Calculated properties

Crystal & System & Method & Remark & Result \\
\hline
the reaction MoF6* → MoF5* + F* on Mo(321) precovered with 10.8 O per nm² & 1.11 nm² cell & optB88-vdW//rev-vdW-DF2 & the same calculation in rev-vdW-DF2 missed its lab check on clean surfaces' barriers; the layer rearranges into a higher form than its reference, and a lower one may exist; it may split as it lands; further bonds break past the saddle & activation barrier from the adsorbed reactant 0.27 eV \\
cyclo[C(CH$_2$CH$_3$)CH$_2$CH$_2$CH$_2$CH]* → cyclo[C(CH$_2$CH$_3$)CH$_2$CH$_2$CHCH]* + H* on Ir(100) & - & r2SCAN+rVV10//rev-vdW-DF2 & the same calculation in rev-vdW-DF2 missed its lab check & activation barrier from the adsorbed reactant 0.33 eV; energy of the transition state relative to the gas-phase reactant -1.83 eV \\
the reaction RhCl2* → RhCl* + Cl* on Rh(100) & - & r2SCAN+rVV10//rev-vdW-DF2 & the same calculation in rev-vdW-DF2 missed its lab check & activation barrier from the adsorbed reactant 0.24 eV \\
cleavage of (CH3)2NNH2* into CH3N(CH2)NH2* and H* on the (0001) face of ruthenium predosed with 1.9 chd per square nanometre & 1.59 nm² cell, chd: 1,3-cyclohexadiene & RPBE//rev-vdW-DF2 & the reactant is unbound in this method, so this means little & activation barrier from the adsorbed reactant 0.76 eV \\